Calculated properties

RuO4 adsorbed on amorphous SiO2 with 4.1 F per nm² (coverage 0.69 per nm², intact) was studied in r2SCAN+rVV10 (remark: not checked against measurements; one small patch, and a learned potential made the glass; the surface is metastable, as it has a lower form), where its adsorption energy, defined as E(adsorbate/surface) − E(surface) − E(free adsorbate) equals -0.51 eV.